First-principles data

| Crystal | Symmetry | Method | Result |
|---|---|---|---|
| Pt3AlO8 | No. 166 | r²SCAN+rVV10 | density of states at the Fermi level 0.32 per eV per atom |
| CuMn2Te4 | No. 227 | r²SCAN+rVV10 | electric field gradient Vzz at Cu 0.00 ×10²¹ V/m²; electric field gradient Vzz at Mn 0.30 ×10²¹ V/m²; EFG asymmetry (Mn) 0.00; Mn NQCC (absolute value) 2.36 MHz; highest pure quadrupole resonance frequency of manganese 0.709 MHz |
| AgZnSb | Aem2 | r²SCAN | reflectivity at 450 nm 54 %; reflectivity at 550 nm 53 %; reflectivity at 633 nm 54 %; reflectivity at 650 nm 53 % |
| Cu2Fe3Sn(PO4)6 | P1 | r²SCAN+U | average QTAIM charge of Cu 1.38 e; average QTAIM charge of Fe 2.06 e; average QTAIM charge of Sn 2.75 e; average QTAIM charge of P 3.90 e; average QTAIM charge of O -1.46 e |